{"formula": "Cd2P2Ra", "sg": "P-3m1", "case": "(11-20) surface plane, 4.4-Å-thick slab", "xc": "HSE", "valence band maximum below the vacuum level [eV]": 4.09}